Calculated properties

According to PBEsol on HSE06 geometries, Ge on N's site in wurtzite GaN (P63mc) (charge +1, spin 1, about C3v symmetry, nucleus: Ga with 3 N at 1.94 Å and 1 Ge at 2.26 Å, 2.26 Å from the atom with the most spin) has a CQ(⁶⁹Ga) of -2.33 MHz and a ∫(ρ↑ − ρ↓) dV over the atom's Voronoi cell of 0.005 electrons.